Calculated properties

r2SCAN+rVV10 run on La₂YP₃ in P-3m1, No. 164 finished: abs. cross section per particle volume (small sphere in water, 400–700 nm) = 11 μm²/μm³, abs. cross section per particle volume (small sphere in water, 700–1350 nm) = 4.6 μm²/μm³
r2SCAN run on La₃Pd₄Al₄ in I-43m, No. 217 finished: real part ε1 of the complex permittivity for 633 nm light = -4.4, Im(ε) at 633 nm = 18
r2SCAN+rVV10 run on C₈H₇ClO₂Ru in P2₁/c, No. 14 finished: average QTAIM atomic volume of Ru = 15.6 Å^3, average QTAIM atomic volume of H = 6.4 Å^3, average QTAIM atomic volume of C = 10.6 Å^3, average QTAIM atomic volume of O = 19.7 Å^3, average QTAIM atomic volume of Cl = 30.5 Å^3
HSE06 run on SrLa₂WO₇ in P2₁/c, No. 14 finished: computed energy gap = 4.51 eV